hexagonal BaSb2 (P6/mmm) was studied in PBE, where its ΔHf equals -0.66 eV per atom.